Computed values

C₂N₄Sn (Pn3̄m) by B1WC → theoretical smallest direct gap 5.242 eV
RuGa2 (Fddd) by QSGW → theoretical smallest direct gap 1.566 eV
C₂H₅AsO₂ (P1), under 4 GPa pressure by HSE06+D3(BJ) → theoretical smallest direct gap 5.373 eV
S₄Se₂TiZr₂ (P3m1), under uniaxial strain of +3% in the [112̄0] direction by HSE06+D3 → theoretical smallest direct gap 0.689 eV, strain energy 7.267 meV per atom, uniaxial normal stress (compression negative) 3.401 GPa
As₂Pb₂Po₂S₃ (P3̄m1) by MS0 → theoretical smallest direct gap 0.161 eV
Al₂GaP₃ (P3m1), under uniaxial strain of -1.6% in the [0001] direction by HSE06 → theoretical smallest direct gap 2.782 eV
C4H16Cl6N2Pt (Immm), at 8 GPa by r2SCANh → theoretical smallest direct gap 2.985 eV
BiF₆LiRb₂ (Fm3̄m) by r²SCAN → theoretical smallest direct gap 5.856 eV
Ba₃HfMn₂O₉ (P3̄m1), shear strain of +4.5% between the [0001] and [112̄0] directions by DD-r2SCANH → theoretical smallest direct gap 2.511 eV, highest spin moment of any atom 2.889 μ_B
HfMgN₄Sc₂ (P2/m) by HSE06 → theoretical smallest direct gap 0.750 eV
MgAl2Se2S2 (C2) by HSE06 → theoretical smallest direct gap 3.665 eV, direction-averaged hole mass mh (harmonic mean) 1.214 m_e
BrClCsO₈Rb (R3m) by HSE06 → theoretical smallest direct gap 5.858 eV, median photon energy hν for optical transitions 14.15 eV
Hg₄MgS₂Se₃ (R3m), -0.75% (0001) biaxial strain by HSE06 → theoretical smallest direct gap 0.348 eV
AgAuGa₂Se₄ (I4̄), under uniaxial strain of +1.5% in the [100] direction by rSCAN → theoretical smallest direct gap 0.191 eV
La2TaNbO8 (P2) by HSE06 → theoretical smallest direct gap 5.374 eV, direction-averaged hole mass mh (harmonic mean) 1.777 m_e
SrPb2Br6 (R-3m), on the lattice of CaPb2Br6 by HSE06 → theoretical smallest direct gap 3.500 eV